Crystal  Symmetry  System  Functional  Result
AlCoTi  I4mm  -  BEEF-vdW  electronic density of states near the Fermi level (within about 0.2 eV) 0.972 states/eV per atom; mean carrier speed at the Fermi energy 2.231 10⁵ m/s
(1 1 0) AuHfPt$_{2}$ surface  P4/mmm  7.3 Å thin film  r2SCAN+SOC  electronic density of states near the Fermi level (within about 0.2 eV) 0.406 states/eV per atom
CuGe$_{2}$Hf$_{2}$  C2/m  -  DFT (r2SCAN)  electronic density of states near the Fermi level (within about 0.2 eV) 0.374 states/eV per atom
(1 1 0) NbTa$_{8}$ surface  I4/mmm  13.9 Å thin film  hybrid DFT (HSE06)  electronic density of states near the Fermi level (within about 0.2 eV) 1.037 states/eV per atom